BN (P-6m2, #187), Au at the B position (AuB) (site 1 of 2), 12.5% Au doping
functional: LDA (VWN)
remark: doubtful
total spin moment ms of the cell: 0.389 μB
max. atomic spin moment ms: 0.063 μB

GaHgTeI, Ge at the Ga position (GeGa) in a sheet, on 1 of 9 sublattice sites
functional: GGA-PBEsol
remark: doubtful
total spin moment ms of the cell: 0.500 μB
max. atomic spin moment ms: 0.055 μB

brownmillerite Al2Ca2O5, Zr at the Ca position (ZrCa), on 1 of 8 sublattice sites
functional: GGA-PBEsol
total spin moment ms of the cell: 1.926 μB
max. atomic spin moment ms: 0.614 μB

γ-Ni2SiO4, Mg at the Ni position (MgNi), on 1 of 8 sublattice sites
functional: r²SCAN
total spin moment ms of the cell: 14 μB
max. atomic spin moment ms: 1.682 μB